Simulation summary

Within r²SCAN, with independent particles, γ-TiCu [P4/nmm] is found to have a k_film(248 nm) of 2.50 and a n_film(248 nm) of 2.02.